Cs2TlTeSe (No. 11)
functional: r2SCAN+rVV10
6s-projected local density of states at the Fermi level per eV per thallium atom: 0.16
6p-projected local density of states at the Fermi level per eV per thallium atom: 0.074
5s-projected local density of states at the Fermi level per eV per tellurium atom: 0.014
5p-projected local density of states at the Fermi level per eV per tellurium atom: 0.26
4p-projected local density of states at the Fermi level per eV per selenium atom: 0.13

CaPd5Ga7 (No. 44)
functional: r2SCAN
3d-projected local density of states at the Fermi level per eV per calcium atom: 0.27
4d-projected local density of states at the Fermi level per eV per palladium atom: 0.28
4s-projected local density of states at the Fermi level per eV per gallium atom: 0.052
4p-projected local density of states at the Fermi level per eV per gallium atom: 0.35

CoSc6Se5 (C2/m)
functional: r2SCAN
3d-projected local density of states at the Fermi level per eV per cobalt atom: 0.098
3d-projected local density of states at the Fermi level per eV per scandium atom: 0.31
4p-projected local density of states at the Fermi level per eV per selenium atom: 0.025

BaCo2Ge2 (No. 139)
functional: r2SCAN
5d-projected local density of states at the Fermi level per eV per barium atom: 0.16
3d-projected local density of states at the Fermi level per eV per cobalt atom: 0.37
4s-projected local density of states at the Fermi level per eV per germanium atom: 0.032
4p-projected local density of states at the Fermi level per eV per germanium atom: 0.20

Ti2CN (No. 123)
functional: r2SCAN
3d-projected local density of states at the Fermi level per eV per titanium atom: 0.50
2p-projected local density of states at the Fermi level per eV per carbon atom: 0.13
2p-projected local density of states at the Fermi level per eV per nitrogen atom: 0.091

Y2PdAu (P4/mmm)
functional: r2SCAN
4d-projected local density of states at the Fermi level per eV per yttrium atom: 0.77
4d-projected local density of states at the Fermi level per eV per palladium atom: 0.21
5d-projected local density of states at the Fermi level per eV per gold atom: 0.10

LaY2Pt2AgIn3 (No. 38)
functional: r2SCAN
5d-projected local density of states at the Fermi level per eV per lanthanum atom: 0.64
4f-projected local density of states at the Fermi level per eV per lanthanum atom: 0.072
4d-projected local density of states at the Fermi level per eV per yttrium atom: 0.58
5d-projected local density of states at the Fermi level per eV per platinum atom: 0.16
4d-projected local density of states at the Fermi level per eV per silver atom: 0.046
5s-projected local density of states at the Fermi level per eV per indium atom: 0.030

V3Rh2Ir3 (No. 71)
functional: r2SCAN
3d-projected local density of states at the Fermi level per eV per vanadium atom: 1.01
4d-projected local density of states at the Fermi level per eV per rhodium atom: 0.47
5d-projected local density of states at the Fermi level per eV per iridium atom: 0.49

La2Au3Ge5 (No. 72)
functional: r2SCAN
5d-projected local density of states at the Fermi level per eV per lanthanum atom: 0.28
4f-projected local density of states at the Fermi level per eV per lanthanum atom: 0.12
5d-projected local density of states at the Fermi level per eV per gold atom: 0.090
4s-projected local density of states at the Fermi level per eV per germanium atom: 0.060
4p-projected local density of states at the Fermi level per eV per germanium atom: 0.25

MgAgGa2 (No. 139)
functional: r2SCAN
4d-projected local density of states at the Fermi level per eV per silver atom: 0.048
4s-projected local density of states at the Fermi level per eV per gallium atom: 0.10
4p-projected local density of states at the Fermi level per eV per gallium atom: 0.34

YPt2Sn (No. 11)
functional: r2SCAN
4d-projected local density of states at the Fermi level per eV per yttrium atom: 0.40
5d-projected local density of states at the Fermi level per eV per platinum atom: 0.17
5s-projected local density of states at the Fermi level per eV per tin atom: 0.050
5p-projected local density of states at the Fermi level per eV per tin atom: 0.40

Zr5AuBi3 (No. 193)
functional: r2SCAN
4d-projected local density of states at the Fermi level per eV per zirconium atom: 0.57
5d-projected local density of states at the Fermi level per eV per gold atom: 0.098
6s-projected local density of states at the Fermi level per eV per bismuth atom: 0.011
6p-projected local density of states at the Fermi level per eV per bismuth atom: 0.071

Zr6IrZn (R-3)
functional: r2SCAN
4d-projected local density of states at the Fermi level per eV per zirconium atom: 1.16
5d-projected local density of states at the Fermi level per eV per iridium atom: 0.38
3d-projected local density of states at the Fermi level per eV per zinc atom: 0.027

PtInS (Pmn21)
functional: r2SCAN
5d-projected local density of states at the Fermi level per eV per platinum atom: 0.18
5s-projected local density of states at the Fermi level per eV per indium atom: 0.097
5p-projected local density of states at the Fermi level per eV per indium atom: 0.24
3p-projected local density of states at the Fermi level per eV per sulfur atom: 0.17

CaNiIrSi2 (No. 119)
functional: r2SCAN
3d-projected local density of states at the Fermi level per eV per calcium atom: 0.28
3d-projected local density of states at the Fermi level per eV per nickel atom: 0.48
5d-projected local density of states at the Fermi level per eV per iridium atom: 0.46
3p-projected local density of states at the Fermi level per eV per silicon atom: 0.28

K2YHfS4 (No. 10)
functional: r2SCAN
4d-projected local density of states at the Fermi level per eV per yttrium atom: 0.56
5d-projected local density of states at the Fermi level per eV per hafnium atom: 1.28
3p-projected local density of states at the Fermi level per eV per sulfur atom: 0.075